* amorphous InGaZnO_x (In/Ga/Zn molar ratio 3/1/1), O atom (neighbours Ga at 1.85 Å (which has 4 O), Ga at 2.02 Å (5 O), In at 2.04 Å (4 O); 2.77 Å from the defect) at interstitial H (charge -1; as H on metal; nearest metals In at 1.8 Å, In at 2.2 Å, Ga at 2.6 Å, In at 2.8 Å and In at 3.4 Å): r2SCAN (remark: such values missed their lab check; a learned potential made the glass; usually not the lowest form at this charge; includes a lasting rearrangement of the glass) electric quadrupole coupling constant C_Q of the O-17 nucleus 5.01 MHz, quadrupolar asymmetry 0.34
* elemental ruthenium (Ru) (P63/mmc, #194), substitutional Zn on the Ru site at the maximum of the generalized stacking fault energy (GSFE) curve for 1/3[1-100] slip on the (0001) plane: PBEsol on r2SCAN geometries (remark: not checked against measurements; the reference site may not be converged) segregation energy at the site closest to the fault plane (negative = bound) -0.596 eV